Computed values

crystal, symmetry, method, ε_∞ (r2SCAN)
delafossite CuTaN2, R-3m, r2SCAN meta-GGA, 13.37
Rb2S5 (rubidium pentasulfide), "P2_12_12_1, #19", r2SCAN meta-GGA, 3.94